Task: estimate the LDA result for trigonal Ag3Li2Cd (P-3m1).
Answer: density of states within about 0.4 eV of the Fermi level 0.278 states/eV per atom

Q: What does RPBE give for oxygen incorporated on the phosphorus sublattice in B1 indium(III) phosphide (1 out of 16) (remark: doubtful)?
A: The density of states within about 0.4 eV of the Fermi level is 0.392 states/eV per atom.

Task: estimate the BLYP result for a neutral arsenic-on-bismuth antisite in rhombohedral BiInAsSb (R3m) (28 atoms per supercell).
Answer: density of states within about 0.4 eV of the Fermi level 0.554 states/eV per atom

Q: What does LDA give for Mn2FeCo3P3 (Amm2) (remark: doubtful: the average over energy may be far from the value at the Fermi level itself, and can even change the other way)?
A: The density of states within about 0.4 eV of the Fermi level is 0.749 states/eV per atom and the spin polarisation near the Fermi level is -26.62 %.

Q: What does RPBE give for orthorhombic TiTaNi2Al4 (Pmm2)?
A: The density of states within about 0.4 eV of the Fermi level is 0.786 states/eV per atom.

Task: estimate the PBE result for a substitutional zinc dopant in cubic elemental silver (Fm-3m) (1 out of 27) (remark: doubtful).
Answer: density of states within about 0.4 eV of the Fermi level 0.256 states/eV per atom

Q: What does r2SCAN give for a neutral niobium-site vacancy in monoclinic ordered Ta0.5Nb0.5W (P2/m) (32 atoms per supercell)?
A: The density of states within about 0.4 eV of the Fermi level is 0.683 states/eV per atom.

Task: estimate the r2SCAN result for silver incorporated on the rhodium sublattice in orthorhombic Ru5Rh (Pmm2) (25% Ag-doped).
Answer: density of states within about 0.4 eV of the Fermi level 0.877 states/eV per atom

Task: estimate the LDA result for cubic yttrium dodecaboride (Fm-3m) (remark: doubtful).
Answer: density of states within about 0.4 eV of the Fermi level 0.077 states/eV per atom

Q: What does MS2 give for orthorhombic WMo2VS8 (Pmm2)?
A: The density of states within about 0.4 eV of the Fermi level is 0.223 states/eV per atom.

Task: estimate the LAK result for boron incorporated on the silicon sublattice (site 2 of 4) in tetragonal CSi7 (P-4m2) (1 out of 28).
Answer: density of states within about 0.4 eV of the Fermi level 0.101 states/eV per atom

Q: What does PBEsol give for rhombohedral RhCo (R-3m)?
A: The density of states within about 0.4 eV of the Fermi level is 1.434 states/eV per atom, the spin polarisation near the Fermi level is -19.98 % and the largest spin moment on one atom is 1.725 μB.

Task: estimate the LDA result for a neutral molybdenum-site vacancy in trigonal W2Mo (P-3m1) (27 atoms per supercell).
Answer: density of states within about 0.4 eV of the Fermi level 0.549 states/eV per atom

Q: What does PBEsol give for titanium incorporated on the iron sublattice (site 2 of 2) in rhombohedral LaBiFe2O6 (R3) (25% Ti-doped)?
A: The density of states within about 0.4 eV of the Fermi level is 0.352 states/eV per atom, the spin polarisation near the Fermi level is -95.27 %, the net spin moment of the cell is 10 μB and the largest spin moment on one atom is 3.604 μB.

Q: What does WC give for trigonal VNbCN (P3m1) (with -1.5% equibiaxial strain applied parallel to (0001))?
A: The density of states within about 0.4 eV of the Fermi level is 0.466 states/eV per atom.

Q: What does BLYP give for tetragonal V2CoNiSi2 (P-4m2) (remark: doubtful)?
A: The density of states within about 0.4 eV of the Fermi level is 0.698 states/eV per atom and the spin polarisation near the Fermi level is 54.09 %.

Q: What does PBE give for a neutral hafnium-site vacancy (site 1 of 2) in a sheet of ordered HfTe1.5S1.5 (32 atoms per supercell)?
A: The density of states within about 0.4 eV of the Fermi level is 0.161 states/eV per atom.

Q: What does PBEsol give for tetragonal RuNi2AgAl4 (P4/mmm)?
A: The density of states within about 0.4 eV of the Fermi level is 0.440 states/eV per atom.

Task: estimate the LDA result for tetragonal YLuB4C4 (P4/m).
Answer: density of states within about 0.4 eV of the Fermi level 0.158 states/eV per atom and energy of mixing from YB2C2 and LuB2C2 in the P4/mbm structure 2.264 meV/atom

Task: estimate the r2SCAN result for orthorhombic CoAuIn2 (Cmmm).
Answer: density of states within about 0.4 eV of the Fermi level 0.402 states/eV per atom and spin polarisation near the Fermi level -27.94 %

Task: estimate the AM05 result for phosphorus incorporated on the germanium sublattice (site 9 of 12) in rhombohedral Ge3C (R3m) (2.78% P-doped).
Answer: density of states within about 0.4 eV of the Fermi level 0.168 states/eV per atom

Q: What does PBE give for palladium incorporated on the cobalt sublattice (next to 4 Si and 4 V) in trigonal Co3V2Si4 (P-3m1) (16.7% Pd-doped)?
A: The density of states within about 0.4 eV of the Fermi level is 0.599 states/eV per atom.

Q: What does PBE give for CuAl5 (Cmmm)?
A: The density of states within about 0.4 eV of the Fermi level is 0.349 states/eV per atom.

Q: What does PBE give for hexagonal BaSn3 (P6_3/mmc)?
A: The density of states within about 0.4 eV of the Fermi level is 0.451 states/eV per atom.

Task: estimate the PBE result for carbon incorporated on the nitrogen sublattice in hexagonal ordered Ta0.5Nb0.5N (P-6) (1 out of 18).
Answer: density of states within about 0.4 eV of the Fermi level 0.099 states/eV per atom

Q: What does PBE give for Ti2CN (R-3m)?
A: The density of states within about 0.4 eV of the Fermi level is 0.308 states/eV per atom.

Q: What does LDA give for arsenic incorporated on the sulfur sublattice (next to 3 Zr) in trigonal ZrPtS2Se2 (P3m1) (1 out of 8)?
A: The density of states within about 0.4 eV of the Fermi level is 0.184 states/eV per atom.

Task: estimate the r²SCAN+rVV10 result for rhenium incorporated on the molybdenum sublattice (site 1 of 2) in hexagonal TaMo3S8 (P-6m2) (1 out of 9).
Answer: density of states within about 0.4 eV of the Fermi level 0.275 states/eV per atom

Q: What does PBE give for arsenic incorporated on the silicon sublattice (site 5 of 7) in monoclinic Ta2W2GeSi7 (Cm) (3.57% As-doped)?
A: The density of states within about 0.4 eV of the Fermi level is 0.236 states/eV per atom.

Task: estimate the LDA result for orthorhombic ThWB4 (Cmmm).
Answer: density of states within about 0.4 eV of the Fermi level 0.311 states/eV per atom

Q: What does r2SCAN give for platinum incorporated on the cobalt sublattice (next to 2 Co, 4 Fe and 6 Ni) in orthorhombic Fe2Co3Ni3 (Pmmm) (8.33% Pt-doped) (remark: doubtful: the average over energy may be far from the value at the Fermi level itself, and can even change the other way)?
A: The density of states within about 0.4 eV of the Fermi level is 0.640 states/eV per atom.

Task: estimate the r2SCAN result for molybdenum incorporated on the iron sublattice (site 3 of 3) in hexagonal Fe7Ru (P-6m2) (1 out of 21) (remark: doubtful).
Answer: density of states within about 0.4 eV of the Fermi level 1.170 states/eV per atom